At the r²SCAN level, HfAu8 [I4/mmm] shows a distance between the nearest hafnium and gold atoms of 2.89 angstrom and a minimum Au–Au interatomic distance of 2.90 angstrom.